Simulation summary

1. Li2V2SeTe3 [P3m1], at 4 GPa: PBEsol V/N 18.5 Å3/atom
2. Ba<sub>3</sub>Mg<sub>2</sub>Cu<sub>2</sub>Sb<sub>4</sub> [P-3m1, No. 164]: LDA V/N 28.5 Å3/atom
3. BaSr<sub>2</sub>Ti<sub>3</sub>O<sub>9</sub> [P-3m1, No. 164], under biaxial strain of +2.4% in the (0001) plane: PBEsol V/N 12.5 Å3/atom
4. InGaSeTe [P-6m2, No. 187]: optB88-vdW V/N 31.0 Å3/atom